Computed values

When a 2D form of ordered HfSe0.25S0.75Te is calculated with r²SCAN, the work function Φ is 4.66 eV.

We ran PET-OMAD-S+D3(BJ) (machine-learned potential) on In2Al3GaSb2As4 [#5] and found that its B_0 is 61 GPa.